First-principles data

According to r²SCAN, ScPd6Ga2 (C2/m) has a reflectance (450 nm) of 49 %, a reflectance (550 nm) of 49 %, a reflectance (633 nm) of 54 % and a reflectance (650 nm) of 55 %. At the r²SCAN level, Sr3Au4Si2 (C2/m) shows a reflectance (450 nm) of 54 %, a reflectance (550 nm) of 59 %, a reflectance (633 nm) of 55 % and a reflectance (650 nm) of 56 %. At the r²SCAN level, Ti2Ag (I4/mmm) shows a reflectance (450 nm) of 60 %, a reflectance (550 nm) of 61 %, a reflectance (633 nm) of 60 % and a reflectance (650 nm) of 60 %. At the r²SCAN level, VFeNiRh (Pmmm) shows a reflectance (450 nm) of 68 %, a reflectance (550 nm) of 69 %, a reflectance (633 nm) of 67 % and a reflectance (650 nm) of 67 %. At the r²SCAN+rVV10 level, Sc2HfTe4 (C2/m) shows a reflectance (450 nm) of 35 %, a reflectance (550 nm) of 32 %, a reflectance (633 nm) of 30 % and a reflectance (650 nm) of 30 %. At the r²SCAN level, CuTi2Se4 (Fd-3m) shows a reflectance (450 nm) of 28 %, a reflectance (550 nm) of 41 %, a reflectance (633 nm) of 37 % and a reflectance (650 nm) of 36 %. At the r²SCAN+rVV10 level, La4BiSb2N2 (C2/m) shows a reflectance (450 nm) of 36 %, a reflectance (550 nm) of 39 %, a reflectance (633 nm) of 39 % and a reflectance (650 nm) of 39 %. At the r²SCAN level, La5Pt5Au2 (C2/m) shows a reflectance (450 nm) of 43 %, a reflectance (550 nm) of 41 %, a reflectance (633 nm) of 43 % and a reflectance (650 nm) of 43 %. According to r²SCAN, La2Pt5Ga3 (Ibam) has a reflectance (450 nm) of 47 %, a reflectance (550 nm) of 44 %, a reflectance (633 nm) of 55 % and a reflectance (650 nm) of 57 %. According to r²SCAN, Zr4RhSi (P4/mcc) has a reflectance (450 nm) of 47 %, a reflectance (550 nm) of 57 %, a reflectance (633 nm) of 58 % and a reflectance (650 nm) of 59 %. At the r²SCAN level, Mg2Pt3Zn2 (C2/m) shows a reflectance (450 nm) of 58 %, a reflectance (550 nm) of 63 %, a reflectance (633 nm) of 66 % and a reflectance (650 nm) of 66 %. At the r²SCAN level, Rh2Al (Pnma) shows a reflectance (450 nm) of 61 %, a reflectance (550 nm) of 68 %, a reflectance (633 nm) of 65 % and a reflectance (650 nm) of 66 %. According to r²SCAN, Zr2PdGa8 (P4/mmm) has a reflectance (450 nm) of 56 %, a reflectance (550 nm) of 56 %, a reflectance (633 nm) of 57 % and a reflectance (650 nm) of 58 %. According to r²SCAN, BaCaPd2P2 (P-3m1) has a reflectance (450 nm) of 41 %, a reflectance (550 nm) of 39 %, a reflectance (633 nm) of 50 % and a reflectance (650 nm) of 51 %. At the r²SCAN level, Y6Pt2Sn (Immm) shows a reflectance (450 nm) of 43 %, a reflectance (550 nm) of 49 %, a reflectance (633 nm) of 54 % and a reflectance (650 nm) of 54 %. At the r²SCAN level, ScZr3Al2 (Pnma) shows a reflectance (450 nm) of 53 %, a reflectance (550 nm) of 56 %, a reflectance (633 nm) of 58 % and a reflectance (650 nm) of 58 %. According to r²SCAN, FeRhPd (I4mm) has a reflectance (450 nm) of 63 %, a reflectance (550 nm) of 67 %, a reflectance (633 nm) of 68 % and a reflectance (650 nm) of 68 %. According to r²SCAN, Ba3Ag4Au2 (C2/m) has a reflectance (450 nm) of 49 %, a reflectance (550 nm) of 54 %, a reflectance (633 nm) of 56 % and a reflectance (650 nm) of 56 %. At the r²SCAN level, Ba2PtAg (P2_1/m) shows a reflectance (450 nm) of 38 %, a reflectance (550 nm) of 39 %, a reflectance (633 nm) of 44 % and a reflectance (650 nm) of 45 %. According to r²SCAN, MgNi4P3 (P4/mmm) has a reflectance (450 nm) of 43 %, a reflectance (550 nm) of 35 %, a reflectance (633 nm) of 45 % and a reflectance (650 nm) of 46 %. At the r²SCAN level, Sr2Mg3Pd2 (C2/m) shows a reflectance (450 nm) of 50 %, a reflectance (550 nm) of 64 %, a reflectance (633 nm) of 72 % and a reflectance (650 nm) of 73 %. According to r²SCAN, CaIr4In2Sn4 (I-42m) has a reflectance (450 nm) of 52 %, a reflectance (550 nm) of 48 %, a reflectance (633 nm) of 45 % and a reflectance (650 nm) of 45 %. According to r²SCAN, Mg3Pt2Ge3 (Cmcm) has a reflectance (450 nm) of 49 %, a reflectance (550 nm) of 51 %, a reflectance (633 nm) of 54 % and a reflectance (650 nm) of 54 %. According to r²SCAN, SrPdBN (P4/nmm) has a reflectance (450 nm) of 31 %, a reflectance (550 nm) of 33 %, a reflectance (633 nm) of 34 % and a reflectance (650 nm) of 34 %.